Computed values

compound  space group  case  theory  remark  result  measured
Cd5S4Se  Cm  -  HSE06 hybrid DFT  -  computed largest E$_g$ near the Fermi energy 1.694 eV; computed highest occupied to lowest unoccupied eigenvalue gap 1.694 eV  -
PbGe$_3$SSe$_3$  Pm, No. 6  -  rev-vdW-DF2  -  mean atomic volume 24.1 Å3/atom  -
zinc germanium dinitride (ZnGeN$_2$)  P3m1, No. 156  (11-20) surface plane, 6.4 Å film  SevenNet-l3i5 (machine-learned potential)  -  surface energy per unit area 1.06 J/m^2  -
NbMnP$_2$  P-3m1, No. 164  -  DFT (PBEsol)  -  average DOS within approximately ±0.2 eV of the Fermi level 0.548 states/eV per atom; Fermi-surface average of v$_F$ 3.250 10⁵ m/s; spin polarization around the Fermi energy -5.16 %; max. atomic spin moment m$_s$ 1.751 μB  -
cubic cesium hexabromostannate(IV)  -  -  DFT (PBEsol)  -  formation energy from the elements -1.43 eV atom⁻¹  -
ferroelectric lithium metaniobate  -  -  HSE06@PBE  -  computed band gap 5.45 eV  optical gap = 3.8 eV (single crystal, approximate, absorption edge at 330 nm)
NiFe$_3$Si$_2$  Amm2, No. 38  -  PET-OMat-S (machine-learned potential)  -  mean atomic volume 11.0 Å3/atom  -
4H-Mn$_2$SrBaO$_6$  -  neutral barium on the strontium site, 40-atom cell, from the pure elements  DFT (PBEsol)  not the ground state  ΔE$_f$ 0.18 eV  -